* GeLuPd in Imm2, r2SCAN structure, axes a < c < b: PBEsol Fermi velocity averaged over the Fermi surface 4.67 ×10⁵ m/s